First-principles data

1. C1 Cd1 Se1 Zr1 [P3m1], (11-20) surface plane, slab thickness = 6.0 Å: PBE E_surf 0.41 J/m2
2. Al3 Ga2 Sb5 [Imm2]: PBEsol V/N 29.0 Å³ per atom
3. Ge1 Ni1 Pd1 Si1 [Pmc2_1], (010) surface plane, slab thickness = 17.7 Å: RPBE work function φ 3.98 eV
4. Ag1 Li2 Sn2 [I4_1/amd], (001) surface plane, slab thickness = 14.9 Å: PBEsol electronic DOS in a window of about ±0.2 eV centered on the Fermi energy 0.426 states/eV per atom
5. BaSrHf2O6 [Fm-3m]: r²SCAN unit-cell edge length a 8.271 Å, D_calc 7.958 g/cm^3, mean nearest-neighbor separation 2.239 Å, average distance between Hf and its 6 nearest neighbours 2.068 Å
6. zinc-blende ZnSe [F-43m], (110) surface, 9.8 Å film: PBE (remark: doubtful: it includes the strain energy of another functional's geometry) E_surf 0.30 J/m2 [experiment: surface energy 0.6 J/m² ((110) face, fracture energy, fracture experiments)]
7. TiGeSi [C2/c], (001) surface, 10.8 Å film: PBE work function φ 3.93 eV
8. Ta2 W1 [P4/mmm], neutral W-on-Ta antisite (next to 8 Ta), tungsten-rich, 24 atoms/cell: PBE ΔE_f -0.23 eV
9. C3 Nb2 Ta1 [Immm], (001) surface plane, slab thickness = 19.0 Å: PBE E_surf 2.99 J/m2
10. InGa5Te6 [Cm]: r2SCAN+D4 (remark: doubtful: it includes the strain energy of another functional's geometry) formation energy per atom -0.41 eV per atom
11. Bi3 Sb3 Se4 Te5 [P1], substitutional P impurity at the Se site (next to 3 Bi), 1-in-8 replacement: PBE+D3 (remark: doubtful: it includes the strain energy of another functional's geometry) ΔE_sub 1.39 eV
12. Bi1 Ge1 Sb3 Se7 [P3m1], substitutional Ti impurity at the Sb site (site 2 of 3), 1-in-12 replacement: r2SCAN+rVV10 ΔE_sub -2.19 eV
13. SnSi2Ge3 [P3m1], In substituting for Si (site 2 of 2), 1 in 8: PET-MAD-S 1.6 (machine-learned potential) ΔE_sub 0.10 eV
14. Pd1 Pt1 Si1 [I-4m2], (100) surface plane, slab thickness = 12.1 Å: r²SCAN (remark: doubtful) E_surf 1.34 J/m2
15. α-quartz SiO2 [P3_221], (0001) surface plane, slab thickness = 5.5 Å: vdW-DF-cx ionization potential 8.39 eV [experiment: SiO2 (amorphous): ionisation energy 9.4 eV]
16. Bi2 Ge1 Te4 [R3m], ultrathin sheet, 1 layer thick: r²SCAN (remark: doubtful) electron affinity χ 4.24 eV